Nb (niobium metal) (space group Im-3m), freestanding 0.7 nm (110) film, 3 atomic layers, with 6.4 H atoms/nm² adsorbed in an ordered layer on the top face by RPBE on rescaled r2SCAN geometries (remark: not checked against measurements) → adsorption energy per H atom (against ½ H2, negative if bound, without zero-point energy) -0.80 eV